{"formula": "As1 B2 Sb1", "sg": "P3m1", "xc": "RPA@r2SCAN", "energy relative to the Cm order with 44% unlike pairs [meV/atom]": 9.581}
{"formula": "In4 S3 Se5", "sg": "Cm", "case": "ordered Cm structure with 40% unlike-atom pairs", "xc": "DFT-LDA", "remark": "doubtful: it includes the strain energy of another functional's geometry", "energy relative to the Cm order with 44% unlike pairs [meV/atom]": -9.739}